Computed values

compound & symmetry & theory & remark & net magnetization [μB per atom] \\
\hline
NiVTeBr2 & P-3m1 & DFT (r2SCAN) & the magnetic order is undecided & 0.00 \\
niobium vanadium oxide Nb11VO12 & I4/mmm & r²SCAN+U & - & 0.07 \\
tantalum aluminum antimonide Ta5AlSb2 & I4/mcm & DFT (PBEsol) & - & 0.00 \\
titanium tin oxide Ti4Sn5O18 & P321 & DFT (r2SCAN) & - & 0.00 \\
orthorhombic antiperovskite Sr3SiO & - & DFT (r2SCAN) & - & 0.00 \\
SrO2 (strontium peroxide) & I4/mmm & r²SCAN+rVV10 & - & 0.00 \\
NaLi3Ag2Sb2 & P-4m2 & r²SCAN+rVV10 & - & 0.00 \\
LuHf2B2N2 & R-3m & optB86b-vdW & - & 0.00 \\
Ti4C3S & P63/mmc & DFT (r2SCAN) & - & 0.00 \\
beryllium aluminum boride BeAlB & P-6m2 & DFT (r2SCAN) & - & 0.00 \\
zinc vanadium sulfide ZnV4S8 & F-43m & DFT (r2SCAN) & - & 0.46 \\
Sc8CO7 & Fm-3m & DFT (r2SCAN) & - & 0.00 \\
CoPtO3 & R-3 & r²SCAN+U & - & 0.00 \\
InSi2P & P21/m & r²SCAN+rVV10 & - & 0.00 \\
CdZnS4 & P21/c & DFT (r2SCAN) & - & 0.00 \\
PbCdSiS4 & Fdd2 & r²SCAN+rVV10 & - & 0.00 \\